Simulation summary

Task: estimate the r2SCAN with HSE06's edges result for rhombohedral HfTa4N3 (space group R-3m, rhombohedral) (partner: GaN(10-10)).
Answer: n-type Schottky barrier height on GaN(10−10) (r2SCAN with HSE06 band edges) 1.44 eV and p-type Schottky barrier height on GaN(10−10) (r2SCAN with HSE06 band edges) 1.76 eV